First-principles data

We ran PBEsol on CsLiSe [P42/mmc] and found that its crystal density is 3.236 g/cm³, its average nearest-neighbor distance is 3.317 Å, its cell length a is 5.464 Å, its unit-cell edge length c is 7.521 Å and its average nearest-neighbor distance at the 4-coordinate Li site is 3.317 Å.